Computed values

Q: What does PET-OMat corrected by r2SCAN, by classical dynamics give for TmCuW2O8 [P-1] (temperature: 1200)?
A: The mean linear thermal expansion from 300 K to 1200 K in dynamics under a potential corrected by DFT is 7.0 10⁻⁶/K.

Q: What does PBE give for CuCr2S4 (copper thiochromite) [Fd-3m, #227]?
A: The density is 4.12 g/cm³, the energy above competing phases is -36 meV/atom, the cohesive energy is 4.07 eV/atom and the states at Fermi level is 0.32 per eV per atom.